Simulation summary

ring cleavage of surface-bound cyclo[C(C)CHCHCHCHCH] to give the open-chain species CHCHCHCHCHCC* on Mo(110) was studied in rev-vdW-DF2 (remark: not checked against measurements), where its reaction energy for separately adsorbed reactants and products equals -0.31 eV.
Within optB88-vdW//rev-vdW-DF2, the dissociation of an adsorbed C6 chain into CCCCC* and C* on the Ru(0001) surface (chain-C6: a chain of bare carbon atoms) (remark: not checked against measurements) is found to have a reaction energy for separately adsorbed reactants and products of -0.49 eV.
Within optB88-vdW//rev-vdW-DF2, CF3(ads) → CF2(ads) + F(ads) on the Rh(111) surface (remark: not checked against measurements) is found to have a reaction energy for separately adsorbed reactants and products of -0.09 eV.
The reaction Ru(chd)(CO)3 → Ru(chd)(CO)2* + CO (Ru(chd)(CO)3 = tricarbonyl(1,3-cyclohexadiene)ruthenium) on amorphous SiO2 with a methylated surface, used as a model of SiOCH, having 2.8 Si-CH3 and 1.4 OH per square nanometer (simulation cell cross-section 1.45 nm²) was studied in r²SCAN+rVV10 (remark: not checked against measurements; one patch of a glass that a learned potential made; the slab may have a lower form), where its final-state energy with products adsorbed, relative to reactants at infinite separation equals 0.68 eV, its reaction energy between isolated reactants and isolated products equals 1.00 eV and its by-product desorption energy equals 0.33 eV.
Within optB88-vdW//rev-vdW-DF2, the reaction MoOCl4* + SiCl3* → MoOCl3* + SiCl4* on Si-terminated hexagonal MoSi2(10-11) (remark: this method puts whole depositions too far uphill) is found to have a reaction energy for separately adsorbed reactants and products of -0.09 eV.
The ligand transfer F* + HCOOH → HCOO* + HF, which hands HCOO to a top Ga atom (originally bonded to 3 F and 2 O) on fluorinated β-Ga2O3(010) with 11.6 F/nm² (1.37 nm^2 surface supercell) was studied in HSE06-D3(BJ)//r²SCAN+rVV10 (remark: not checked against measurements; the product has a lower form; the surface is metastable, as it has a lower form), where its ΔE (separated reactants → separated products) equals -0.71 eV and its E_des of the gaseous product equals 0.76 eV.
Within rev-vdW-DF2//r²SCAN+rVV10, the reaction Si-H* + SiMe3(NMe2) → Si-NMe2* + SiHMe3 (SiMe3(NMe2) = (dimethylamino)trimethylsilane) on Si(110), with one H on each top Si atom (1.25 nm² cell) (remark: not checked against measurements) is found to have a final-state energy with products adsorbed, relative to reactants at infinite separation of -0.11 eV, a reaction energy between isolated reactants and isolated products of 0.20 eV and a by-product desorption energy of 0.31 eV.
The reaction Ru(tmm)(CO)3 → Ru(tmm)(CO)2* + CO* (Ru(tmm)(CO)3 = tricarbonyl(trimethylenemethane)ruthenium) at a full inhibitor layer of butanethiol (bound by BuSH → C4H9S* + H*; 5.1 per nm²), less one molecule per cell, on bare (001) face of TiSi2 in the C54 structure (Strukturbericht notation) (simulation cell cross-section 1.57 nm²) was studied in rev-vdW-DF2//r²SCAN+rVV10 (remark: not checked against measurements; the slab has a lower form), where its final-state energy with products adsorbed, relative to reactants at infinite separation equals 0.49 eV.